Formula	Space group	Case	Method	Ionisation energy I at the semilocal level [eV]	EA (semi-local DFT) [eV]
WSb2O6	P-1	(001) surface, against: water	DFT (r2SCAN)	7.20	5.30
CdI2-type nickel dioxide	-	(0001)-oriented surface	r2SCAN+rVV10	8.47	7.21
trigonal CaCd2As2	P-3m1, No. 164	(11-20)-oriented surface	DFT (r2SCAN)	4.26	3.39
monoclinic CsRbO	P21/m, No. 11	(10-1)-oriented surface	r2SCAN+rVV10	1.68	-0.22
orthorhombic CaTiN2	Pmmn, No. 59	(001)-oriented surface, against: water	DFT (r2SCAN)	3.11	2.02
orthorhombic CaSnN2	Pna21, No. 33	(100)-oriented surface, against: water	DFT (r2SCAN)	4.52	2.72